At the DFT-r2SCAN level, Ir2Rh (#71) shows a bulk resistivity at room temperature of 6.5 μΩ-cm.
At the mBJ level, NaSrZnBi (F-43m) shows an orientationally averaged effective hole mass (harmonic average) of 0.204 m_e.
At the PET-OMAD-S (machine-learned potential) level, In5B2Sb3As4 (R3m) shows a softest optical mode frequency at q = 0 (negative if unstable) of 19.48 1/cm.
According to DFT-r2SCAN, InSbO3 (#160) (external pressure of 6 GPa) has a low-frequency dielectric constant of 9.5.